RPBE predicts that a single Mg adatom on W(100) (remark: the same calculation in r2SCAN+rVV10 missed its lab check on barriers) has a lowest hopping diffusion barrier of 0.482 eV and a second-lowest directional hopping barrier for surface diffusion of 0.610 eV.

RPBE//rev-vdW-DF2 gives the reaction IrCp(CO)2* → Ir(CO)2* + (Cp)* on Ir(211) precovered with 7.7 NH per nm² (A = 1.82 nm²) (remark: the barrier may be too high, as the path starts above the reactants' lowest state; the clean surface's value is doubtful) a transition-state energy relative to that on the clean surface, both referenced to the gas phase of 3.30 eV.

HISS gives a-In-Zn-O (In:Zn = 1:3) containing an O_i defect (at a site where it sits at charge 0 as a peroxide ion, one O bonded to Zn at 1.98 and 2.00 Å, the other O to Zn at 1.99 Å and In at 2.14 Å, E_F at the CBM, referenced to ½O2) (remark: a learned potential made the glass; not checked against measurements, and a related check on crystals missed; a single hole may be bound too weakly; one site in one model; includes a lasting rearrangement of the glass) a defect formation energy, q = -1 of 0.42 eV.

PBEsol + Boltzmann transport gives Pd3Be (Cmcm, No. 63) (remark: the same calculation in r2SCAN missed its lab check) a ρ_ph along the a axis at 295 K of 4.11 micro-ohm cm, a phonon-limited electrical resistivity along b at 295 K of 7.39 micro-ohm cm, a phonon-limited electrical resistivity along c at 295 K of 9.93 micro-ohm cm and a directionally averaged electron-phonon resistivity at 295 K of 6.26 micro-ohm cm.

LAK on r²SCAN geometries predicts that a Zn atom (bonded to 4 O at 1.94 to 2.10 Å) in amorphous In-Ga-Zn oxide (In:Ga:Zn = 1:3:6) (defect-free, quenched sample 7) (remark: such values missed their lab check; a learned potential made the glass) has a zinc-67 quadrupolar coupling C_Q of 25.0 MHz.

HSE06 on r²SCAN geometries gives an O atom (neighbours Ga at 1.87 Å (which has 4 O), Ga at 1.88 Å (5 O), Ga at 1.99 Å (4 O); 2.6 Å from the defect) at an O vacancy holding one H (charge 0; as H on metal; the missing O was bonded to 3 Ga; nearest metals Ga at 1.5 Å, Ga at 1.7 Å, Ga at 2.7 Å, Ga at 2.8 Å and Ga at 3.4 Å) in am-Ga2O3 (remark: a learned potential made the glass; this form is never the stable one in HSE06) a s-channel spin population in the atom's projector augmented-wave sphere of 0.008 electrons and a p-electron spin moment of the atom within its PAW sphere of 0.037 electrons.

LAK on r²SCAN geometries predicts that an O atom (bonded to 2 In and 1 Zn at 1.91 to 2.10 Å) in amorphous InZnO_x (In/Zn = 1/2) (non-defective cell, melt-quench realization 5) (remark: such values missed their lab check; a learned potential made the glass) has a ¹⁷O quadrupole coupling constant (C_Q) of 4.44 MHz.

r²SCAN on r²SCAN+rVV10 geometries predicts that a C atom (bonded to 3 H and N; one of 4 alike) of intact adsorbed Zr(NEtMe)4 on a-Al2O3 with OH coverage of 7.2 nm⁻² (at a coverage of 0.45/nm²) (remark: one small patch, and a learned potential made the glass; the surface is metastable, as it has a lower form; at best metastable, as a reacted form is lower; a bond of the surface opens) has a ground-state partial charge on C from Bader analysis of 0.20 e, a Bader charge on C in the core-hole state, including the charge of the hole of -0.85 e, an increase in the adsorbate's Bader electron population with the core hole (an overestimate of the charge transfer) of 0.10 and a CLS_max − CLS_min for C 1s over like atoms (initial state) of 0.50 eV.

BEEF-vdW on rev-vdW-DF2 geometries gives an ordered monolayer of the carboxylic acid C9H18O2 (R-COOH → RCOO* + H*, R = octyl, H* on a surface anion) on bare monoclinic ZrO2(001) substrate (remark: this kind of calculation missed its lab check; at one density or more, includes a rearrangement of the surface) a grafting density σ with the lower energy per molecule (tested at 2.48 and 3.73) of 2.48 molecules/nm².

PBEsol ΔSCF on r²SCAN+rVV10 geometries predicts that a C atom (in a molecule with no bond to the surface; bonded to H, O and C) of intact adsorbed benzaldehyde on α-cristobalite SiO2(101) with OSiMe3 and OH coverages of 2.4 and 2.4 nm⁻² (at a coverage of 0.61/nm²) (remark: not checked against measurements; one of several forms of this termination; at best metastable, as a reacted form is lower; less sure, as electrons probably drifted into a level that the hole pulls down) has a core-level C 1s binding-energy shift (relative to C bonded to H, O and C in gaseous benzaldehyde) of -0.70 eV.

DFT (PBEsol) gives Au_Al–V_Al in fcc Al (in the energetically most favorable arrangement on its migration route) (remark: a rival form or path lies close; this method missed its lab check) a relaxation volume ΔV_rel of -6.4 Å³.

r²SCAN+rVV10 gives one Pb atom on free-standing monolayer 1H-MoTe2 with one Te vacancy in the upper face (where it lands from above) an electrons lost by Pb according to Bader charge analysis of 0.29 e, a Hirshfeld-partitioned spin magnetization on Pb of 0.19 μB, a total spin moment of the cell of 2 μB and a distance of closest approach between Pb and Mo atoms of 3.05 Å.

r²SCAN+rVV10 gives the clean GaAs(110) surface with an adsorbed Bi_4 cluster (most favorable adsorption geometry found, cluster unreacted with the surface) (remark: this method missed its lab check) a cluster binding energy per atom vs. separated adatoms on the surface (positive = bound) of 0.80 eV, an E_(N−1) + E_1 − E_N (adsorbed clusters and isolated adatom) of 1.64 eV, an E_b/n relative to isolated gas-phase atoms (positive = bound) of 2.57 eV and a dissociation energy into adsorbed 2-atom and 2-atom clusters of 1.96 eV.

DLPNO-CCSD(T)/CBS//B3LYP-D4 plus ωB97M-V/SMD solvation gives the reaction H2O + Hf(OH)3(OHfF3) → HfF3(OH) + Hf(OH)4 in aqueous solution (1 M undissociated species in pure water, implicit solvent only) (remark: checked against only a few measurements) a reaction Gibbs energy Δ_rG at 25 °C of 15.8 kJ mol⁻¹.

r²SCAN+rVV10 predicts that the reaction H(surface) + HCl(g) → Cl(surface) + H2(g) on 4H-SiC(0001):H (1 ML H on the top Si layer) after substitution of 3.1 H nm⁻² by Cl (cell area 0.98 nm²) (remark: this method missed its lab check on metals; on the hexagonally stacked one of this polytype's two terraces) has an avg. reaction energy, zero to current coverage of -0.98 eV and an incremental reaction energy, averaged from 1.0 per nm² up to this coverage of -0.98 eV.

HISS predicts that a regular O atom near the interface of SiO2 on Si0.75Ge0.25(001) strained to Si (0.3 Å into the Si0.75Ge0.25 from interface 1, total charge +1, reaction: H in a bond of the channel → H on the interface's O) (remark: one path at one site in one model; not checked against measurements) has an E_FS − E_IS of 0.21 eV.

harmonic transition-state theory on rev-vdW-DF2 predicts that CH3OH(ad) → CH2OH(ad) + H(ad) on Cp/Mo(321) (Cp precoverage 2.4 × 10¹⁴ cm⁻²) (A = 1.67 nm²) (remark: this method missed its lab check on clean surfaces' barriers; the layer has a lower arrangement that the search missed) has a log10 k_f(200 °C) in s⁻¹ of 5.7, a log10 k_f(300 °C) in s⁻¹ of 6.8, a log10 k_f(400 °C) in s⁻¹ of 7.6 and a log10 of the backward rate constant in site⁻¹ s⁻¹ at 300 °C and unit coverages of 3.6.

DFT (r2SCAN) predicts that O vacancy close to the Si(111)/SiO2 interface (4.5 Å deep in the a-SiO2 layer measured from interface 1, bonded to 2 Si) (remark: one site in one model; the same calculation in HSE06 missed its lab check) has an effective U for charge state +1 of -1.13 eV.

DFT (PBEsol) predicts that Ca-Nb co-doped h-BN-like GaN (8.33% Ca, 4.17% Nb of cation sites), constrained to be planar (zero pressure, one Ga42Ca4Nb2N48 SQS) (remark: not checked against measurements) has an E − E_wz of 350.2 meV per formula unit.

rev-vdW-DF2 predicts that C diffusion into the Si-terminated ZrSi2(021) surface (c < a < b setting, C at 1.6 nm⁻², most stable surface site → most stable subsurface site ≤ 2.58 Å deep) (remark: not checked against measurements) has a zero-point-exclusive overall barrier height of 1.68 eV, a ZPE(TS) − ZPE(IS) of -0.03 eV and a ν_0(300 °C) of 7.1e+12 s⁻¹.

hybrid DFT (HSE06) predicts that Ca on Hf's site next to S on O's site in monoclinic HfO2 (P21/c) (charge +1, spin 1/2, on the O site with 3 Hf at a mean 2.08 Å, about C1 symmetry, nucleus: Hf with 6 O at 2.02 to 2.20 Å and 1 S at 2.50 Å, 2.5 Å from the atom with the most spin) (remark: this charge is never the stable one; the isotropic part lacks core polarization) has a ¹⁷⁷Hf HFC principal value A_ii (lowest in magnitude) of -8.93 MHz, a hafnium-177 hyperfine interaction tensor eigenvalue with the middle absolute value of -10.5 MHz and a largest-magnitude principal value of the ¹⁷⁷Hf hyperfine tensor of -11.7 MHz.

DFT (PBEsol) gives CoAl (Pm-3m) (in shear on (112) along [-1-11], other stresses relaxed) (remark: the same calculation in r2SCAN missed its lab check) a theoretical shear strength at the first true-stress peak of 12.5 GPa.

DFT (r2SCAN) gives an O atom (bonded to 4 In; 3.04 Å from the defect) at an O vacancy with one H 4.1 Å away (charge -1; as H on metal; the missing O was bonded to 1 In and 2 Ga; the metals nearest to the vacant site are In at 1.6 Å, In at 1.6 Å, In at 2.9 Å, In at 3.2 Å and Ga at 3.5 Å) in amorphous InGaO_x (In/Ga = 2/1) (remark: not checked against measurements; a learned potential made the glass; metals trap two of the electrons, and in HSE06 such forms are almost never as stable as charge +1; without the cell's charged background, about 0.2 eV higher per unit of positive charge; with the core hole its sign may differ) an initial-state O 1s core-level binding energy shift relative to the O average in the defect-free film of -0.15 eV and an initial-state chemical shift of the O 1s XPS binding energy from the same atom's defect-free value of -0.20 eV.

r²SCAN+rVV10 predicts that the reaction Ti-O + H2 → Ti-H + H-O of one molecule with one Ti-O bond in SrTiO3 in non-crystalline form (single representative site, bond length 1.74 Å, nearest neighbors 5 O for the attacked Ti and 1 Ti and 3 Sr for the leaving O, whose other bonds lie at 111°, 127° and 142° to the breaking bond) (remark: barely checked against measurements; a learned potential made the glass; other bonds change too; probably about 0.2 eV too low, to judge by coupled cluster on molecules; the search is unsure in glasses with a metal; reducing the cations instead may be far more favourable; the attacked bond doesn't fully break) has an E_TS (vs. free gas + empty glass) of 1.60 eV.

r²SCAN+rVV10 gives the reaction Si-O + H2 → Si-H + H-O of one molecule with one Si-O bond in Al2SiO5 in non-crystalline form (at a 1.62 Å scissile bond chosen as representative, where the attacked silicon has 5 O ligands and the leaving oxygen binds 1 Si and 2 Al at 93° and 132° to the bond) (remark: this method missed its lab check on reaction energies; a learned potential made the glass; other bonds change too; the search is unsure in glasses with a metal; the attacked bond doesn't fully break) a Δ_rE relative to the infinitely separated molecule and glass, negative if exoergic of 1.61 eV.

TASK on r²SCAN+rVV10 geometries predicts that a wurtzite Al0.67Sc0.33N(0001) thin-film capacitor with its top and bottom Mo(110) electrodes shorted together (8 cation planes thick, ordered alloy with zigzag chains of the rarer cation, bcc Mo strained to fit the film, abrupt single-domain model, with 1/3 N added for each outermost cation at its top interface, polarized away from the top interface) (remark: not checked against measurements; an electrode reconstructed) has an out-of-plane E-field in the film (negative if depolarizing) of 1.4 MV/cm.

r²SCAN+rVV10 predicts that the reaction Hf* + F* + H2O(g) → Hf(OH)* + HF(g) at a top Hf atom (originally bonded to 6 F; already out on the surface, 6.3 Å from its lattice site) on fluorinated m-HfO2(-111) with 18.3 F/nm² (on a reconstructed surface, cell area 1.31 nm²) (remark: not checked against measurements; the surface has many rebuilt forms, and lower ones may exist; the surface is metastable, as it has a lower form) has an energy of reaction for ligand uptake of 0.27 eV.

r²SCAN-D4/SMD//B3LYP-D4 predicts that F⁻-induced Si-N bond cleavage of SiF2-NH within the SiF2NH(SiH2NH) ring in aqueous solution, modelling silicon nitride (3 additional explicit water molecules, 1 M etchant, associative mechanism) (remark: this method missed its lab check; ωB97M-V's Si-N barriers are far below those from measured etch rates) has a largest free energy barrier at 25 °C measured from the reactants or any preceding minimum of 27.3 kJ mol⁻¹ and a log10 of the per-bond transition state theory rate in s⁻¹ at 25 °C in 1 M etchant of 8.0.

DFT (PBEsol) predicts that interstitial hydrogen at the (103)/[010] symmetric tilt boundary in MoSi2 (C11b structure) (area per solute atom of 0.99 nm²) (remark: not checked against measurements) has a ground-state-site segregation energy from an interstitial site in bulk MoSi2 (negative if energetically favourable) of 0.04 eV.

DD-RSH-CAM predicts that K on Cd's site in wurtzite CdS (P63mc) (remark: a further charge may be stable; this method missed its lab check) has a max. stable charge state q of 2 e and a lower limit of the stable charge states of -1 e.

DFT (r2SCAN) gives a Ga atom (with a share of the trapped electrons; neighbours O at 1.88 and 1.90 Å; H at 1.79 Å; nearest metal Zn at 2.32 Å; 1.4 Å from the defect) at an O vacancy holding one H (charge -1; as H on metal; the missing O was bonded to 2 Ga and 1 Zn; nearest metals Ga at 1.4 Å, Zn at 1.8 Å, Ga at 2.2 Å, Ga at 3.1 Å and Ga at 3.2 Å) in amorphous GaZnO_x (Ga/Zn = 2/1) (remark: a learned potential made the glass; metals trap two of the electrons) a defect-induced increase in the s-electron population of the atom's sphere of 0.19.

r²SCAN+rVV10 gives a free-standing Hf0.5Zr0.5O2 slab (parent phase: monoclinic P21/c, orientation: (111), cation layers: 6) (alternating Hf/Zr cation planes, unpassivated, 2 Gd_Hf + 1 V_O per 49 Å² surface cell, dopants in the top cation layer) (remark: not checked against measurements) a mean effective coordination number (ECoN) of Gd of 5.6, an average nearest-neighbor bond length of Gd of 2.312 Å, an average Bader charge of Gd of 2.13 e, a nearest-neighbor Gd–Gd distance of 3.68 Å, a shortest Gd–V_O distance of 1.90 Å and a mean change of the bond vectors well away from the dopants of 0.01 Å.